- monoclinic HfO2 (P21/c), Sn on Hf's site next to a vacancy of O, on the O site with 3 Hf neighbours at a mean 2.08 Å, net spin 0 μB at charge +2 and 1 μB at charge +1, in a metastable form at charge +2: HISS (remark: one charge is never the lowest (negative U); such values missed their lab check) classical (Franck-Condon) emission energy for radiative electron capture at charge +2 1.14 eV, vertical optical ionization energy, electron to the conduction band, initial charge state +1 4.33 eV